DFT results

compound	case	method	remark	result
an isolated pair of neutral P and Co atoms	lowest electronic state found, relative to the separate atoms	scalar-relativistic MP2	not checked against measurements; less sure, as one determinant describes the pair poorly	pair potential V(r) at r = 1.8 Å -1.369 eV
single Se atom on a pristine freestanding hexagonal SiO2 bilayer	-	HSE06-D3(BJ) on r2SCAN+rVV10 geometries	r2SCAN+rVV10 missed the one such barrier measured; the atom probably desorbs more easily than it passes; partly strain, at r2SCAN+rVV10's lattice constant	barrier to cross the sheet from the site where it first adsorbs 1.14 eV
H atom transfer from adsorbed CH3OH to the Al-terminated θ-CuAl2(001) surface, leaving CH3O*	-	rev-vdW-DF2	not checked against measurements	reaction energy with each species adsorbed separately -0.92 eV
Si dangling bond with three O back bonds near the interface of SiO2 on 4H-SiC{0001} polar faces	4.6 Å into the amorphous SiO2 from interface 1, the Si face, (0001), of 4H-SiC against SiO2, total charge 0, reaction: Si• + NH3 → Si-NH2 + H	RPBE	one path at one site in one model; the bonds that change differ from those named; not checked against measurements	TS energy referenced to the separated reactants, neutral dangling bond and gas-phase NH3 0.94 eV; relative energy of the final state (zero: separated neutral dangling bond and NH3 gas molecule) 0.63 eV
the reaction BH2OH* → BHOH* + H* on Mo(110)	-	r2SCAN+rVV10//rev-vdW-DF2	the same calculation in rev-vdW-DF2 missed its lab check	activation barrier relative to the adsorbed reactant 0.31 eV; apparent activation energy relative to the gas-phase reactant -2.11 eV
non-crystalline In-Ga oxide of metal composition In:Ga = 1:5	metal atom (of those within 4 Å) whose 1s level changes most at interstitial H (charge +1)	HSE06 on r2SCAN geometries	such values missed their lab check; a learned potential made the glass; some sites include a lasting rearrangement of the glass	mean absolute ⁷¹Ga quadrupolar coupling constant C_Q over 7 sites where that atom is Ga 20.4 MHz; smallest magnitude of the ⁷¹Ga quadrupole coupling constant C_Q over 7 sites where the metal is Ga 15.6 MHz; greatest absolute value of e²qQ/h (C_Q) for ⁷¹Ga among 7 such sites occupied by gallium 25.6 MHz; ⁷¹Ga NMR C_Q magnitude spread (1σ, 7 sites where that atom is Ga) 3.6 MHz; size of the quadrupole coupling C_Q of ⁷¹Ga (mean over the 4 sites where it's bonded to 4 O) 20.5 MHz; size of the quadrupole coupling C_Q of ⁷¹Ga (mean over the 3 sites where it's bonded to 5 O) 20.3 MHz
hydrogen interstitial (H_i) in amorphous In-Zn oxide with In:Zn = 2:1	sample mean	HSE	a learned potential made the glass; not checked against measurements; the RPA puts such levels lower in energy; some of its traps are shallow in r2SCAN, and may ionise in a larger cell	+1/-1 transition level depth below the conduction band edge, from the global-minimum site of each charge state -0.86 eV
vacancy-compensated Mg-doped Pca2₁ ZrO2, Mg on 3.12% of cation sites and vacancies on 1.56% of O sites	coherently strained (111) film, -1% biaxial, disorder represented by one Zr31MgO63 quasirandom cell, single ferroelectric domain, 1-axis long, 3-axis parallel to the fluorite-referenced polarization	r²SCAN	not checked against measurements	piezoelectric modulus e33 -1.51 C m⁻²; piezoelectric modulus e31 -1.55 C m⁻²; piezoelectric modulus e32 -1.85 C m⁻²; piezoelectric modulus e15 -0.26 C m⁻²; piezoelectric modulus e24 0.71 C m⁻²